DFT results

At the LAK on r2SCAN geometries level, an O atom (bonded to 1 Ga and 3 Zn; 3.80 Å from the defect) at interstitial H (charge +1; as a hydroxyl; nearest metals Zn at 2.5 Å, Ga at 2.5 Å, Zn at 2.5 Å, Ga at 2.7 Å and Zn at 3.0 Å) in amorphous InGaZnO4 with a low mass density of 5.53 g cm⁻³ (remark: such values missed their lab check; a learned potential made the glass) shows a NQCC C_Q for ¹⁷O of -3.32 MHz.